Computed values

Crystal	Case	Theory	Remark	Result
OH-functionalized amorphous SiO₂ at 4.1 OH/nm²	etch step (*O)Si(OH)3 + HF(g) → *OH + SiF(OH)3(g) (HF breaking the last Si-O back bond; once the site has reacted with 2 H2O), surface Si with pre-reaction bonds to O of 1.61, 1.61, 1.63 and 1.65 Å, of which the 1.63 Å one breaks, lateral cell area 1.45 nm²	HSE06-D3(BJ)//r2SCAN+rVV10	r2SCAN+rVV10 missed its lab check on barriers; one patch of a glass that a learned potential made; one site of one small amorphous model; the surface is metastable, as it has a lower form	forward barrier from the adsorbed state 1.58 eV; transition-state energy relative to the separated reactants 0.93 eV; Ea,rev (from adsorbed products) 1.67 eV
2×1-reconstructed Si(001), otherwise H-terminated	reaction SiH3Cl(g) → SiH2Cl* + H* (dissociative adsorption) at the two atoms of one dimer (bare Si and bare Si), periodic surface cell, 2.36 nm²	HSE06-D3(BJ)//r2SCAN+rVV10 with a CCSD(T) cluster correction	r2SCAN+rVV10 missed its lab check on barriers	Ea (relative to the adsorbed state) 0.13 eV; transition-state energy relative to the separated reactants -0.21 eV; reverse activation energy 2.22 eV
clean Si(001)-(2×1) with a single substitutional Ge in the top layer, at the nearest equivalent site not directly bonded to the reaction site	reaction SiH2Cl2(g) → SiHCl2* + H* (dissociative adsorption) at the two atoms of one dimer (bare Si and bare Si), periodic surface cell, 2.36 nm²	rev-vdW-DF2//r2SCAN+rVV10	r2SCAN+rVV10 missed its lab check on barriers	Ea (relative to the adsorbed state) 0.32 eV; transition-state energy relative to the separated reactants -0.17 eV; reverse activation energy 2.00 eV; Ea,overall (largest energy increase from any state to a later one) 0.32 eV